Simulation summary

When Pt2GeSi (P21/c) is calculated with PBE, the mean distance between the Pt site and its first-shell neighbors is 2.671 Å.